Calculated properties

Task: estimate the HSE06 result for Li2OsO4 (space group P-1).
Answer: theoretical band-gap energy 1.9 eV